a free pair of neutral nickel and lutetium atoms (spin-polarized (unrestricted), lowest state found) was studied in scalar-relativistic CCSD(T) (remark: unlike r2SCAN's), where its net number of unpaired spins (0.8 Å apart) equals 1.

Within scalar-relativistic Hartree-Fock, an isolated pair of neutral Be and Hf atoms (lowest electronic state found, spin-unrestricted) (remark: unlike r2SCAN's) is found to have a net number of unpaired spins (0.3 Å apart) of 4, a net number of unpaired spins (0.35 Å apart) of 2, a net number of unpaired spins (1.6 Å apart) of 4 and a net number of unpaired spins (1.8 Å apart) of 2.

a free pair of neutral titanium and silver atoms (spin-polarized (unrestricted), lowest state found) was studied in scalar-relativistic Hartree-Fock (remark: unlike r2SCAN's), where its net number of unpaired spins (0.5 Å apart) equals 3.

an isolated pair of neutral V and Ga atoms (lowest electronic state found, spin-unrestricted) was studied in scalar-relativistic MP2 (remark: less sure, as one determinant describes the pair poorly; unlike r2SCAN's), where its net number of unpaired spins (1.5 Å apart) equals 0.00.

a free pair of neutral germanium and indium atoms (spin-polarized (unrestricted), lowest state found) was studied in scalar-relativistic Hartree-Fock (remark: unlike r2SCAN's), where its net number of unpaired spins (0.35 Å apart) equals 3.

Within scalar-relativistic PBE0, an isolated pair of neutral He and B atoms (lowest electronic state found, spin-unrestricted) (remark: unlike r2SCAN's) is found to have a net number of unpaired spins (0.3 Å apart) of 1 and a net number of unpaired spins (0.9 Å apart) of 1.

a free pair of neutral gallium and mercury atoms (spin-polarized (unrestricted), lowest state found) was studied in scalar-relativistic r²SCAN, where its net number of unpaired spins (1.4 Å apart) equals 1, its net number of unpaired spins (1.5 Å apart) equals 1, its net number of unpaired spins (1.6 Å apart) equals 1, its net number of unpaired spins (1.8 Å apart) equals 1, its net number of unpaired spins (2 Å apart) equals 1 and its net number of unpaired spins (2.2 Å apart) equals 1.

Within scalar-relativistic r²SCAN, a free pair of neutral manganese and copper atoms (spin-polarized (unrestricted), lowest state found) is found to have a net number of unpaired spins (2.2 Å apart) of 6.

Within scalar-relativistic LDA, a free pair of neutral bromine and technetium atoms (spin-polarized (unrestricted), lowest state found) (remark: unlike r2SCAN's) is found to have a net number of unpaired spins (1.5 Å apart) of 0.00.

Within scalar-relativistic LDA, an isolated pair of neutral Be and Cu atoms (lowest electronic state found, spin-unrestricted) (remark: unlike r2SCAN's) is found to have a net number of unpaired spins (0.6 Å apart) of 1.

Within scalar-relativistic ωB97M-V, a free pair of neutral strontium and antimony atoms (spin-polarized (unrestricted), lowest state found) (remark: unlike r2SCAN's) is found to have a net number of unpaired spins (0.3 Å apart) of 3.

Within scalar-relativistic r²SCAN, an isolated pair of neutral P and As atoms (lowest electronic state found, spin-unrestricted) is found to have a net number of unpaired spins (0.5 Å apart) of 2, a net number of unpaired spins (0.6 Å apart) of 2, a net number of unpaired spins (0.7 Å apart) of 0.00, a net number of unpaired spins (0.8 Å apart) of 0.00, a net number of unpaired spins (0.9 Å apart) of 0.00 and a net number of unpaired spins (1 Å apart) of 0.00.

Within scalar-relativistic r²SCAN, an isolated pair of neutral Sb and Pt atoms (lowest electronic state found, spin-unrestricted) is found to have a net number of unpaired spins (0.4 Å apart) of 1, a net number of unpaired spins (0.45 Å apart) of 1, a net number of unpaired spins (0.5 Å apart) of 1, a net number of unpaired spins (0.7 Å apart) of 1, a net number of unpaired spins (0.8 Å apart) of 1 and a net number of unpaired spins (0.9 Å apart) of 1.

Within scalar-relativistic ωB97M-V, a free pair of neutral yttrium and lead atoms (spin-polarized (unrestricted), lowest state found) (remark: unlike r2SCAN's) is found to have a net number of unpaired spins (2.6 Å apart) of 3.

Within scalar-relativistic CCSD(T), a free pair of neutral fluorine and aluminum atoms (spin-polarized (unrestricted), lowest state found) (remark: unlike r2SCAN's) is found to have a net number of unpaired spins (0.1 Å apart) of 4.

Within scalar-relativistic r²SCAN, an isolated pair of neutral C and Pd atoms (lowest electronic state found, spin-unrestricted) is found to have a net number of unpaired spins (0.45 Å apart) of 2, a net number of unpaired spins (0.5 Å apart) of 2, a net number of unpaired spins (0.6 Å apart) of 2, a net number of unpaired spins (0.7 Å apart) of 0.00, a net number of unpaired spins (0.8 Å apart) of 0.00 and a net number of unpaired spins (0.9 Å apart) of 0.00.